r²SCAN molecular dynamics run on hydroxylated monoclinic HfO₂(-111), 2.3 terminal and 2.3 bridging OH groups per square nanometre, recoil ejection of OH from the surface, entire OH fragment knocked perpendicularly away from the surface, initially held by 2 O–Hf bonds with its O atom 1.22 Å lower than the highest atom, lateral cell area 1.31 nm², 0 K (remark: not checked against measurements) finished: outward kinetic energy left to the OH once it has escaped (estimated after a recoil of 8.009 eV) = 0.32 eV, outward kinetic energy left to the OH once it has escaped (estimated after a recoil of 9.792 eV) = 2.32 eV